When Pb2CaF6 in #71 is calculated with r²SCAN, of the electrons alone, at long wavelengths, the n is 1.697 and the n_max − n_min is 0.014.
When Na3LuF6 in R3 is calculated with r²SCAN, of the electrons alone, at long wavelengths, the n is 1.385 and the n_max − n_min is 0.005.
We ran r²SCAN, of the electrons alone on defect chalcopyrite Al2CdS4 and found that its n is 2.156 and its n_max − n_min is 0.028.
When WNa3N3 in #9 is calculated with r²SCAN, of the electrons alone, at long wavelengths, the n is 2.053 and the n_max − n_min is 0.211.